Calculations on a (112̄0)-oriented surface of rhombohedral LaZnAsN in R3m (4.0 Å thick) with r²SCAN yield a γ_surf of 0.78 J m⁻².

With HSE06, we obtain for the (10-10) surface of YPo in Fm-3m (7.6 Å film) (remark: doubtful: it includes the strain energy of another functional's geometry) a γ_surf of 0.57 J m⁻².

With PBEsol+D3(BJ), we obtain for the (001) surface of KLiCu2Br4 in I222 (8.3 Å film) (remark: doubtful: it includes the strain energy of another functional's geometry) a γ_surf of 0.24 J m⁻².

Calculations on a (010)-oriented surface of orthorhombic BaTeI in Immm (16.2 Å thick) with HSE06 yield a γ_surf of 0.10 J m⁻².

Calculations on the (110) surface of PbPo in Fm-3m (13.9 Å film) with HSE06 (remark: doubtful: it includes the strain energy of another functional's geometry) yield a γ_surf of 0.23 J m⁻².

With LDA, we obtain for the (010) surface of Ti2V3Si4 in P21/c (12.8 Å film) (remark: doubtful: it includes the strain energy of another functional's geometry) a γ_surf of 2.91 J m⁻².

Calculations on the (100) surface of Hf3Si in I-4 (10.8 Å film) with SevenNet-l3i5 (machine-learned potential) yield a γ_surf of 1.66 J m⁻².

With HSE12, we obtain for a (110)-oriented surface of monoclinic Mg₂Pd₄Sn₃ in C2/m (7.8 Å thick) (remark: doubtful: it includes the strain energy of another functional's geometry) a γ_surf of 1.00 J m⁻².

Calculations on a (112̄0)-oriented surface of rhombohedral CsIBr₂ in R3̄m (12.8 Å thick) with WC (remark: doubtful: it includes the strain energy of another functional's geometry) yield a γ_surf of 0.06 J m⁻².

Calculations on a (111)-oriented surface of cubic Tl₂ReCl₆ in Fm3̄m (22.5 Å thick) with PET-OMat-S (machine-learned potential) (remark: not the ground state) yield a γ_surf of 0.03 J m⁻².

Calculations on a (100)-oriented surface of tetragonal UPS in P4/nmm (3.7 Å thick) with PBEsol+SOC yield a γ_surf of 1.22 J m⁻².

With HSE06, we obtain for a (100)-oriented surface of tetragonal Y₂Sc₂CSb₂ in I4/mmm (8.9 Å thick) (remark: doubtful: it includes the strain energy of another functional's geometry) a γ_surf of 1.08 J m⁻².